DFT results

Within r2SCAN meta-GGA, an O atom (bonded to 3 In and 1 Ga at 1.93 to 2.33 Å) in a-InGaZnO₄ at a low density of 5.24 g/cm³ (defect-free, quenched sample 5) (remark: such values missed their lab check; a learned potential made the glass) is found to have a quadrupole coupling C_Q of ¹⁷O of -2.30 MHz and a field-gradient asymmetry η of 0.55.
An O atom (bonded to 2 Ga and 1 Zn; 3.86 Å from the defect) at interstitial H (charge -1; as a hydroxyl; nearest metals Zn at 2.4 Å, Zn at 2.5 Å, In at 2.7 Å, Zn at 2.8 Å and Zn at 3.3 Å) in a-InGaZnO (In:Ga:Zn = 1:1:2) was studied in HSE06 on r²SCAN geometries (remark: such values missed their lab check; a learned potential made the glass; metals trap two of the electrons, and in HSE06 such forms are almost never as stable as charge +1; includes a lasting rearrangement of the glass), where its quadrupole coupling C_Q of ¹⁷O equals 5.71 MHz.
An O atom (bonded to 1 In and 3 Zn; 3.28 Å from the defect) at an O vacancy (charge 0; the missing O was bonded to 3 In; nearest metals In at 1.8 Å, In at 1.9 Å, In at 2.3 Å, Zn at 3.1 Å and Zn at 3.2 Å) in amorphous indium-zinc oxide (1:5 In:Zn) was studied in HSE06 on r²SCAN geometries (remark: such values missed their lab check; a learned potential made the glass), where its quadrupole coupling C_Q of ¹⁷O equals 0.67 MHz.
Within r2SCAN meta-GGA, an O atom (bonded to 3 In and 1 Zn at 1.97 to 2.35 Å) in a-InGaZnO (In:Ga:Zn = 2:1:2) (defect-free, quenched sample 3) (remark: such values missed their lab check; a learned potential made the glass) is found to have a quadrupole coupling C_Q of ¹⁷O of 2.88 MHz and a field-gradient asymmetry η of 0.21.
Within HSE06 on r²SCAN geometries, an O atom (bonded to 1 In and 2 Ga; to 2 In and 2 Ga without the defect; 2.56 Å from the defect) at interstitial H (charge -1; as H on metal; nearest metals Ga at 1.7 Å, In at 2.0 Å, In at 2.7 Å, Ga at 3.0 Å and In at 3.6 Å) in amorphous indium-gallium oxide (1:1 In:Ga) (remark: such values missed their lab check; a learned potential made the glass; usually not the lowest form at this charge) is found to have a quadrupole coupling C_Q of ¹⁷O of 5.61 MHz.
An O atom (bonded to 1 Ga and 2 Zn; 3.13 Å from the defect) at an O vacancy (charge +2; the missing O was bonded to 1 Ga and 2 Zn; nearest metals Zn at 2.3 Å, Zn at 2.6 Å, Zn at 2.7 Å, Zn at 2.7 Å and Ga at 3.1 Å) in amorphous Ga-Zn oxide (Ga:Zn = 1:5) was studied in HSE06 on r²SCAN geometries (remark: such values missed their lab check; a learned potential made the glass; includes a lasting rearrangement of the glass), where its quadrupole coupling C_Q of ¹⁷O equals 4.79 MHz.
Within LAK on r²SCAN geometries, an O atom (of a hydroxyl; neighbours In at 2.16 Å (which has 5 O), In at 2.22 Å (6 O); H at 0.980 Å; 0.98 Å from the defect) at interstitial H (charge +1; as a hydroxyl; nearest metals Zn at 2.5 Å, In at 2.6 Å, In at 2.7 Å, In at 2.9 Å and In at 3.2 Å) in a-InGaZnO (In:Ga:Zn = 2:1:1) (remark: such values missed their lab check; a learned potential made the glass) is found to have a quadrupole coupling C_Q of ¹⁷O of -5.73 MHz and a field-gradient asymmetry η of 0.31.
Within r2SCAN meta-GGA, an O atom (bonded to 3 In; 3.03 Å from the defect) at an O vacancy holding two H (charge +2; as one H on metal and a hydroxyl; the missing O was bonded to 4 In; nearest metals In at 2.1 Å, In at 2.2 Å, In at 2.3 Å, In at 2.7 Å and In at 3.6 Å) in a-InGaZnO (In:Ga:Zn = 4:1:1) (remark: such values missed their lab check; a learned potential made the glass; includes a lasting rearrangement of the glass) is found to have a quadrupole coupling C_Q of ¹⁷O of 4.98 MHz and a field-gradient asymmetry η of 0.32.
Within LAK on r²SCAN geometries, an O atom (bonded to 2 In and 1 Ga at 1.85 to 2.21 Å) in amorphous indium-gallium oxide (3:1 In:Ga) (defect-free, quenched sample 4) (remark: such values missed their lab check; a learned potential made the glass) is found to have a quadrupole coupling C_Q of ¹⁷O of 4.61 MHz.
An O atom (bonded to 1 In, 1 Ga and 2 Zn at 1.86 to 2.27 Å) in a-InGaZnO (In:Ga:Zn = 1:3:2) (defect-free, quenched sample 4) was studied in LAK on r²SCAN geometries (remark: such values missed their lab check; a learned potential made the glass), where its quadrupole coupling C_Q of ¹⁷O equals -2.50 MHz.
An O atom (bonded to 3 In and 1 Zn at 2.08 to 2.37 Å) in amorphous In-Ga-Zn oxide (In:Ga:Zn = 4:2:3) (defect-free, quenched sample 2) was studied in r2SCAN meta-GGA (remark: such values missed their lab check; a learned potential made the glass), where its quadrupole coupling C_Q of ¹⁷O equals 3.42 MHz and its field-gradient asymmetry η equals 0.85.
Within HSE06 on r²SCAN geometries, an O atom (bonded to 1 In, 1 Ga and 1 Zn; 3.74 Å from the defect) at interstitial H (charge -1; as H on metal; nearest metals Ga at 1.6 Å, Ga at 1.7 Å, Ga at 2.9 Å, Ga at 3.1 Å and Ga at 3.2 Å) in a-InGaZnO (In:Ga:Zn = 1:4:1) (remark: such values missed their lab check; a learned potential made the glass; usually not the lowest form at this charge; the sign means little, as η is near 1) is found to have a quadrupole coupling C_Q of ¹⁷O of 5.17 MHz.